Formula, Symmetry, Method, Result
orthorhombic SbClF₁₀, Pbcm, r²SCAN+rVV10, F 2p orbital occupancy per atom 5.4; VBM-referenced center of mass of the occupied F 2p partial DOS -2.19 eV
trigonal Al₂TbGe₂, P3̄m1, DFT-r2SCAN, reflectivity (450 nm) 46 %; reflectivity (550 nm) 44 %; reflectivity (633 nm) 43 %; reflectivity (650 nm) 44 %